At the SOGGA level, Fe2MnSnN in P4/mmm (remark: doubtful: the result may owe much to the strain of another method's geometry) shows an average DOS within approximately ±0.4 eV of the Fermi level of 1.086 states/eV per atom, a DOS spin polarization near EF of -9.86 % and a maximum atom-resolved spin moment of 1.797 Bohr magnetons.
At the HSE06 level, Ir₈SiO₁₅ in R3, rhombohedral (two solute atoms near each other) shows an average DOS within approximately ±0.4 eV of the Fermi level of 0.443 states/eV per atom.
At the LDA level, Bi substituting for Mo in TaWMo2Se8 in P-6m2 (1 in 6) shows an average DOS within approximately ±0.4 eV of the Fermi level of 0.308 states/eV per atom.
According to PBEsol, Ti4WRh3 in P4/mmm has an average DOS within approximately ±0.4 eV of the Fermi level of 0.925 states/eV per atom.
At the r2SCAN level, S substituting for P in Ni2PO5 in Fddd (1 in 4) shows an average DOS within approximately ±0.4 eV of the Fermi level of 0.186 states/eV per atom, a total spin moment per cell of 0.001 Bohr magnetons and a maximum atom-resolved spin moment of 1.516 Bohr magnetons.
According to PBEsol, GaPd₉Ta₂ in P4/mmm, tetragonal has an average DOS within approximately ±0.4 eV of the Fermi level of 0.695 states/eV per atom.
At the MS-PBEl level, a neutral Zn vacancy (next to 12 Zn) in AlZn₇ in C2/m, monoclinic (supercell of 32 atoms) shows an average DOS within approximately ±0.4 eV of the Fermi level of 0.318 states/eV per atom.
According to r2SCAN, Sn replacing Nb in beta-Nb₂C (1 out of 18) (remark: doubtful: the average over energy may be far from the value at the Fermi level itself, and can even change the other way) has an average DOS within approximately ±0.4 eV of the Fermi level of 0.434 states/eV per atom.
According to PBEsol, Mg3Hf2TaN6 in C2/m has an average DOS within approximately ±0.4 eV of the Fermi level of 0.162 states/eV per atom.
According to PBEsol, Na substituting for Al in Pt3Al in I4/mcm (1 in 8) has an average DOS within approximately ±0.4 eV of the Fermi level of 0.613 states/eV per atom.
According to r2SCAN, Cu replacing Ti in Heusler AlCo₂Ti (x_Cu = 25%) has an average DOS within approximately ±0.4 eV of the Fermi level of 0.543 states/eV per atom, a DOS spin polarization near EF of 13.85 % and a maximum atom-resolved spin moment of 0.894 Bohr magnetons.
According to r2SCAN+SOC, a substitutional Br dopant in α-Sn in Fd3̄m, cubic (1 out of 32) has an average DOS within approximately ±0.4 eV of the Fermi level of 0.146 states/eV per atom.
According to PBEsol, GaAgMgBa in R3m, rhombohedral has an average DOS within approximately ±0.4 eV of the Fermi level of 0.642 states/eV per atom.
According to HSE06, a neutral Ti vacancy in Ti₃Ge in Pm3̄n, cubic (supercell of 32 atoms) has an average DOS within approximately ±0.4 eV of the Fermi level of 0.933 states/eV per atom.
According to r2SCAN+SOC, a neutral Cu vacancy (5-fold site) in Cu₃MgSr₂As₄ in P4̄m2, tetragonal (supercell of 40 atoms) has an average DOS within approximately ±0.4 eV of the Fermi level of 0.209 states/eV per atom.
According to r2SCAN+SOC, Ge substituting for Al in Ta3Ru4Al in P4/mmm (1 in 4) has an average DOS within approximately ±0.4 eV of the Fermi level of 0.513 states/eV per atom.
According to PBEsol, PtCa₃Sr in Pm3̄m, cubic has an average DOS within approximately ±0.4 eV of the Fermi level of 0.661 states/eV per atom, a Hill shear modulus of 17.01 GPa, a Young's modulus (Voigt–Reuss–Hill average) of 43.01 GPa, a single-crystal elastic constant C11 of 62.52 GPa, a single-crystal elastic constant C12 of 14.32 GPa and a single-crystal elastic constant C44 of 13.43 GPa.
According to HSE06, a neutral Ru antisite on the vanadium site (site 2 of 2) in IrRu₅V₂ in Amm2, orthorhombic (supercell of 32 atoms) has an average DOS within approximately ±0.4 eV of the Fermi level of 0.844 states/eV per atom.
At the r2SCAN+SOC level, Bi replacing Si in PtSi₂ in Pnnm, orthorhombic (1 out of 16) shows an average DOS within approximately ±0.4 eV of the Fermi level of 0.308 states/eV per atom.
At the r2SCAN level, a neutral Ca vacancy in In₃RhCa₂ in P6₃/mmc, hexagonal (supercell of 36 atoms) shows an average DOS within approximately ±0.4 eV of the Fermi level of 0.513 states/eV per atom.
At the mBEEF level, IrAg2Zn8 in Immm shows an average DOS within approximately ±0.4 eV of the Fermi level of 0.253 states/eV per atom.
According to r2SCAN-L, NbTiSe₄ in C2/m, monoclinic has an average DOS within approximately ±0.4 eV of the Fermi level of 0.461 states/eV per atom.
According to HSE06, In replacing Sb in BiTi₂Hf₂Sb in I4mm, tetragonal (1 out of 5) has an average DOS within approximately ±0.4 eV of the Fermi level of 0.493 states/eV per atom.
According to PBEsol, In substituting for Sn (site 1 of 2) in Ni8AgCu4Sn3 in Pmmm (1 in 6) has an average DOS within approximately ±0.4 eV of the Fermi level of 0.484 states/eV per atom.
At the LDA level, Sn₄AgAuCo₂ in P2/m, monoclinic shows an average DOS within approximately ±0.4 eV of the Fermi level of 0.678 states/eV per atom.
At the HSE06 level, Te replacing Se in Sc₄Sb₃Se in Pmm2, orthorhombic (1 out of 4) shows an average DOS within approximately ±0.4 eV of the Fermi level of 0.312 states/eV per atom.
According to mBEEF, a neutral Zr vacancy in Al₂Ta₃ZrC₂ in P3m1, trigonal (supercell of 32 atoms) has an average DOS within approximately ±0.4 eV of the Fermi level of 0.312 states/eV per atom.
At the BLYP level, Zn replacing Au in InAuHf in Cmcm, orthorhombic (1 out of 10) shows an average DOS within approximately ±0.4 eV of the Fermi level of 0.401 states/eV per atom.
At the HSEsol level, the neutral Zr self-interstitial in SnZr₃Te₈ in P6₃mc, hexagonal (supercell of 24 atoms) shows an average DOS within approximately ±0.4 eV of the Fermi level of 0.274 states/eV per atom.
According to PBEsol, a neutral Sr vacancy (site 2 of 2) in In₁₂ScSr₃ in P4/mmm, tetragonal (supercell of 32 atoms) has an average DOS within approximately ±0.4 eV of the Fermi level of 0.525 states/eV per atom.
According to HSE06, a neutral Y vacancy in ScY₃O in Pm3̄m, cubic (supercell of 35 atoms) has an average DOS within approximately ±0.4 eV of the Fermi level of 0.974 states/eV per atom.
According to r2SCAN+SOC, Sb replacing Au in A15 AuTa₃ (1 out of 16) has an average DOS within approximately ±0.4 eV of the Fermi level of 0.989 states/eV per atom.